First-principles data

Compound & Space group & Case & Theory & Result \\
\hline
HgZnAsI & Pmma & H interstitial & the study of a defect (r²SCAN+rVV10, against HSE06's band edges) & defect formation energy (DFE) with E$_{F}$ at the center of the band gap, under defect-favoring growth conditions 1.15 eV \\
LiZn$_{2}$AlS$_{4}$ & Pmn2$_{1}$ & P incorporated on the S sublattice & the study of a defect (r²SCAN, against HSE06's band edges) & defect formation energy (DFE) with E$_{F}$ at the center of the band gap, under defect-favoring growth conditions 1.10 eV \\
Ge$_{2}$SiO$_{6}$ & P4$_{2}$/mnm & Cu interstitial & the study of a defect (r²SCAN, against HSE06's band edges) & defect formation energy (DFE) with E$_{F}$ at the center of the band gap, under defect-favoring growth conditions 4.85 eV; interstitial incorporation energy of copper from its elemental phase, with the Fermi level at the centre of the band gap 4.85 eV \\
orthorhombic perovskite SrSnO$_{3}$ & Pnma & Cl interstitial & the study of a defect (r²SCAN, against HSE06's band edges, with one trapped carrier's self-interaction removed) & defect formation energy (DFE) with E$_{F}$ at the center of the band gap, under defect-favoring growth conditions 5.45 eV; interstitial incorporation energy of chlorine from its elemental phase, with the Fermi level at the centre of the band gap 4.02 eV \\
ScAlO$_{3}$ & C2/m & H interstitial & the study of a defect (r²SCAN, against HSE06's band edges) & defect formation energy (DFE) with E$_{F}$ at the center of the band gap, under defect-favoring growth conditions 0.89 eV \\
Cu$_{4}$TiS$_{4}$ & P-43m & P incorporated on the S sublattice & the study of a defect (r²SCAN, against HSE06's band edges) & defect formation energy (DFE) with E$_{F}$ at the center of the band gap, under defect-favoring growth conditions 0.91 eV \\